* Mo (Im-3m), (001) surface, 9.5 Å film: PBE density of electronic states g(E) within roughly 0.2 eV on either side of the Fermi level 0.977 states/eV per atom